First-principles data

At the r²SCAN+rVV10 level, the reaction EtOH → OEt* + H* (by O-H scission, opening one of the surface's Si-N bonds; EtOH = ethanol) on β-Si3N4(0001) with 6.0 OH and 6.0 NH per nm² (1.50 nm² cell) (remark: the slab has a lower form) shows a QTAIM charge of the reacting Si atom at the transition state of 3.24 e, a QTAIM charge of the reacting N atom at the transition state of -2.26 e, a QTAIM charge of the reacting O atom at the transition state of -1.32 e and a QTAIM charge of the reacting H atom at the transition state of 0.59 e.